DFT results

Crystal; Space group; Method; Result
Ba2CoInO5; P2_1, No. 4; r2SCAN+U; "nearest neighbours (Co–O) 1.76 Å; nearest neighbours (In–O) 2.11 Å; nearest neighbours (Ba–O) 2.65 Å"
CuMn7(PO4)12; P1, No. 1; r2SCAN+U; "nearest neighbours (P–O) 1.51 Å; nearest neighbours (Mn–O) 1.84 Å; nearest neighbours (Cu–O) 1.93 Å"
beta-bismuth fluoride; -; r2SCAN meta-GGA; nearest neighbours (Bi–F) 2.24 Å
TlCoCl3; Pbca; r2SCAN+U; "nearest neighbours (Co–Cl) 2.44 Å; nearest neighbours (Tl–Cl) 3.30 Å"
Ca2PbFeCl8; P2/m, No. 10; r2SCAN+U+rVV10; "nearest neighbours (Fe–Cl) 2.48 Å; nearest neighbours (Ca–Cl) 2.72 Å; nearest neighbours (Pb–Cl) 2.84 Å"
C22H17N; C2, No. 5; r2SCAN+rVV10; "nearest neighbours (C–H) 1.08 Å; nearest neighbours (C–N) 1.38 Å; nearest neighbours (C–C) 1.39 Å"
C15H9BrN2O3S; P-1, No. 2; r2SCAN+rVV10; nearest neighbours (C–Br) 1.89 Å
Cs5Se3; I4/m, No. 87; r2SCAN+rVV10; "nearest neighbours (Se–Se) 2.41 Å; nearest neighbours (Cs–Cs) 3.36 Å; nearest neighbours (Cs–Se) 3.50 Å"
K3Nd2SbTe6; C2/m; r2SCAN+rVV10; "nearest neighbours (Sb–Te) 3.09 Å; nearest neighbours (Nd–Te) 3.18 Å; nearest neighbours (K–Te) 3.48 Å"
CaHfNi10; Pmmm; r2SCAN meta-GGA; "nearest neighbours (Ni–Ni) 2.33 Å; nearest neighbours (Hf–Ni) 2.67 Å; nearest neighbours (Ca–Ni) 2.80 Å"
Pd6Sn2P; P-62m; r2SCAN meta-GGA; "nearest neighbours (Pd–P) 2.42 Å; nearest neighbours (Pd–Sn) 2.69 Å"
NbV5Sn2; P-4m2, No. 115; r2SCAN meta-GGA; "nearest neighbours (V–V) 2.50 Å; nearest neighbours (Nb–V) 2.54 Å; nearest neighbours (V–Sn) 2.79 Å"
RbBeSbTe3; P2_1/m, No. 11; r2SCAN+rVV10; "nearest neighbours (Be–Te) 2.46 Å; nearest neighbours (Sb–Te) 2.88 Å; nearest neighbours (Rb–Te) 3.67 Å"
SrAs; Pbca, No. 61; r2SCAN+rVV10; "nearest neighbours (As–As) 2.50 Å; nearest neighbours (Sr–As) 3.10 Å"
Sc2Rh5SnGe2; P4/mbm, No. 127; r2SCAN meta-GGA; "nearest neighbours (Rh–Ge) 2.45 Å; nearest neighbours (Sc–Ge) 2.70 Å; nearest neighbours (Rh–Sn) 2.76 Å"
LuSCl; Pmmn, No. 59; r2SCAN+rVV10; "nearest neighbours (Lu–Cl) 2.60 Å; nearest neighbours (Lu–S) 2.65 Å"